vdW-DF-C09 run on trigonal LaScPt2Ge2 (No. 164) finished: mean density of states in a window of roughly ±0.2 eV centred on E_F = 0.386 states/eV per atom
HSE12s run on Fe2Co (I4/mmm), (110) surface, 5.9 Å film (remark: doubtful: the cells may be in different spin or electronic states, so their differences needn't come from the stated change) finished: mean density of states in a window of roughly ±0.2 eV centred on E_F = 0.262 states/eV per atom, spin polarization near the Fermi level = 0.84 %, max. atomic spin moment m_s = 3.375 Bohr magnetons
rVV10 run on orthorhombic AuAgCu2 (110) (No. 47), film 8.8 angstroms in thickness (remark: doubtful) finished: mean density of states in a window of roughly ±0.2 eV centred on E_F = 0.405 states/eV per atom
HSE06 run on tetragonal La2Ni2Sn (100) (No. 127), film 11.2 angstroms in thickness finished: mean density of states in a window of roughly ±0.2 eV centred on E_F = 0.443 states/eV per atom
PBEsol run on La2IrGe, (100) film, about 11 Å thick (on the ordered crystal's own axes), with Y for the outermost La finished: mean density of states in a window of roughly ±0.2 eV centred on E_F = 0.967 states/eV per atom
r2SCAN run on TiHg, (101) slab, slab thickness of about 14 Å finished: mean density of states in a window of roughly ±0.2 eV centred on E_F = 0.648 states/eV per atom, spin polarization near the Fermi level = 22.31 %, max. atomic spin moment m_s = 1.105 Bohr magnetons
r²SCAN-L run on tetragonal Sn3AsTe2 (110) (No. 139), film 12.1 angstroms in thickness (remark: doubtful) finished: mean density of states in a window of roughly ±0.2 eV centred on E_F = 0.443 states/eV per atom
r²SCAN+rVV10 run on tetragonal W4Mo (100) (No. 87), film 3.5 angstroms in thickness finished: mean density of states in a window of roughly ±0.2 eV centred on E_F = 0.793 states/eV per atom
r2SCAN run on trigonal RuRhCoAl3 (11-20) (No. 156), film 6.2 angstroms in thickness finished: mean density of states in a window of roughly ±0.2 eV centred on E_F = 0.588 states/eV per atom
optPBE-vdW run on tetragonal Ti3Pt5 (110) (No. 123), film 11.7 angstroms in thickness finished: mean density of states in a window of roughly ±0.2 eV centred on E_F = 0.697 states/eV per atom
LDA run on tetragonal ScNiCu (110) (No. 107), film 11.3 angstroms in thickness finished: mean density of states in a window of roughly ±0.2 eV centred on E_F = 0.703 states/eV per atom
HSE06 run on Ti2Pd2Ag (P4/mbm), (100) surface, 14.8 Å film finished: mean density of states in a window of roughly ±0.2 eV centred on E_F = 0.613 states/eV per atom
HSE06 run on tetragonal CaRh2Ge2 (100) (No. 139), film 8.2 angstroms in thickness finished: mean density of states in a window of roughly ±0.2 eV centred on E_F = 0.299 states/eV per atom
BEEF-vdW run on TaRuRhGe (I-4m2), (100) surface, 8.0 Å film finished: mean density of states in a window of roughly ±0.2 eV centred on E_F = 0.740 states/eV per atom
r2SCAN run on V4W3Cr (P4/mmm) finished: mean density of states in a window of roughly ±0.2 eV centred on E_F = 0.875 states/eV per atom
r2SCAN run on cubic TiTaMoCo (110) (No. 216), film 6.5 angstroms in thickness (remark: doubtful) finished: mean density of states in a window of roughly ±0.2 eV centred on E_F = 0.969 states/eV per atom